Task: estimate the r2SCAN result for triclinic PdRu(SO₄)₃ (P1̄).
Answer: cell volume per atom 13.1 Å³/atom